First-principles data

## ICl (Cm), neutral I vacancy (next to 1 Cl and 1 I), 32-atom cell
HISS results
calculated widest gap near the Fermi level: 2.721 eV
net spin moment of the cell: 1 μB
largest spin moment on one atom: 0.171 μB

## SnTi2 (P6_3/mmc), Er-on-Sn substitution, with 25% erbium
GGA-PBEsol results
lattice constant a: 4.702 Å
lattice constant c: 5.685 Å
mean distance from the doped site to its 11 nearest neighbours: 2.980 Å
change in volume per atom: 2.544 %

## Sr2SnO4 (Cmce), W substituting for Sr, 1 in 8
rMS-RPBEl results
remark: doubtful: it includes the strain energy of another functional's geometry
substitution energy: 6.0 eV

## Ru2EuAs2, (101) surface slab, thickness of about 8 Å, with substitution of the outermost As by Sb
r²SCAN results
density of states within about 0.2 eV of the Fermi level: 1.091 states/eV per atom
spin polarisation near the Fermi level: 34.40 %
largest spin moment on one atom: 6.470 μB

## hexagonal germanium monoselenide, Au-on-Ge substitution (site 1 of 2), 1 in every 16 substituted
rev-vdW-DF2 results
substitution energy: 0.7 eV

## H4CuBO4Cl (P4/n)
r²SCAN results
lattice constant a: 6.131 Å
lattice constant c: 5.670 Å
experimental value: a = 6.14, c = 5.58 Å (bandylite)

## W5Ta (C2/m), (100)-oriented surface, 4.8 Å thick
GGA-PBEsol results
work function: 4.3 eV

## Al2Se2S3 (C2/m)
HSE06+D3(BJ) results
electron effective mass: 0.28 electron masses

## Co3Fe2 (I4/mmm), neutral Fe vacancy, 25-atom cell, Fe-rich growth conditions
HSE results
remark: doubtful: it includes the strain energy of another functional's geometry
formation energy: 3.0 eV

## HfCdF6 (Fm-3m), (001)-oriented surface, 12.6 Å thick
rev-vdW-DF2 results
ionization energy: 9.8 eV

## scheelite-type CaMoO4 (I41/a), Lu substituting for Mo, 1 in 8
r²SCAN results
net spin moment of the cell: 3 μB
largest spin moment on one atom: 0.508 μB

## In2Ag3Au4 (C2/m)
r²SCAN results
volume: 18 Å³ per atom